DFT results

Formula  System  Functional  Remark  E_IS − E(site⁰) − E(H2, gas) [eV]  Apparent reaction barrier measured from the isolated neutral site and gaseous H2 [eV]  Final-state energy, E_FS, with the bare neutral site and H2 in the gas phase as the energy zero [eV]
O vacancy in the interfacial region of orthorhombic HfO2(100) on amorphous SiO2  5.0 Å into the amorphous SiO2 from interface 1, total charge 0, reaction: Si-Si + H2 → Si-H + H-Si  HISS  one path at one site in one model; may include a change elsewhere in the stack; not checked against measurements  0.03  2.27  -0.75